Calculated properties

Calculations on InGa2S4 [Pm] with rev-vdW-DF2 yield a volume of 20 Å³ per atom. Calculations on In3 Mg3 Ni1 Rh2 [P-62m] with DFT (PBEsol) (remark: without LO-TO splitting) yield a highest zone-center phonon frequency of 255 cm⁻¹. With SevenNet-l3i5 (machine-learned potential), we obtain for the (110) facet of Mo1 N1 Ta1 [P4/nmm] (6.5 Å thin film) a surface energy of 2.3 J/m². With DFT (PBEsol), we obtain for Nb1 Sb4 Ta1 Ti10 [I-42m] a volume of 17 Å³ per atom. With r2SCAN meta-GGA, we obtain for the (10-10) facet of Al3 Rh1 Ru2 [P-3m1] (18.2 Å thin film) a work function of 4.5 eV. With PET-OMat-S+D3(BJ) (machine-learned potential), we obtain for InGaAl2P2Sb2 [Cm] a volume of 26 Å³ per atom. With r2SCAN-L, we obtain for La1 Ni1 O3 [R-3c] (remark: doubtful) a density of states within about 0.4 eV of the Fermi level of 0.206 states/eV per atom and a largest spin moment on one atom of 0.749 μB. Calculations on the (100) surface of LaPdNiGe2 [P4/nmm] (6.3 Å film) with r2SCAN meta-GGA yield a density of states within about 0.2 eV of the Fermi level of 0.703 states/eV per atom.